| formula | symmetry | functional | remark | compression modulus [GPa] | lab value |
|---|---|---|---|---|---|
| monoclinic ZrTaSn<sub>2</sub>S<sub>8</sub> | C2/m, No. 12 | PET-MAD-S 1.6 (machine-learned potential) | - | 40 | - |
| CuAl2AsSe2 | I-4m2 | GGA-PBEsol | - | 73 | - |
| Pb2HfSnO6 | R3 | MACE-MPA-0 (machine-learned potential) | doubtful: it relaxed to a cell whose proportions differ from the given one's by over 8% | 32 | - |
| hexagonal WTiRh<sub>6</sub> | P-6m2, No. 187 | MACE-MPA-0 (machine-learned potential) | - | 287 | - |
| CuAu-ordered InCuS<sub>2</sub> | - | HSE | - | 69 | InCuS2 (chalcopyrite, I-42d): bulk modulus = 71.1 GPa |
| cubic InZrCu<sub>4</sub> | F-43m, No. 216 | MACE-MPA-0 (machine-learned potential) | - | 118 | - |
| trigonal HgZn<sub>3</sub>S<sub>2</sub>Te<sub>2</sub> | P3m1, No. 156 | GGA-PBEsol | - | 55 | - |
| rhombohedral CaLa<sub>2</sub>Ir | R3m, No. 160 | HSE | - | 25 | - |